An In atom (bonded to 6 O; 3.47 Å from the defect) at interstitial H (charge +1; as a hydroxyl; nearest metals Ga at 2.4 Å, Ga at 2.6 Å, Zn at 2.6 Å, Zn at 2.9 Å and Ga at 3.0 Å) in low-density amorphous InGaZnO₄ (5.53 g/cm³) was studied in r2SCAN (remark: not checked against measurements; a learned potential made the glass; without the cell's charged background, about 0.2 eV higher per unit of positive charge; with the core hole its sign may differ), where its initial-state In 1s core-level binding energy shift relative to the In average in the defect-free film equals -0.03 eV and its change in the atom's initial-state In 1s binding energy on introducing the defect equals 0.10 eV.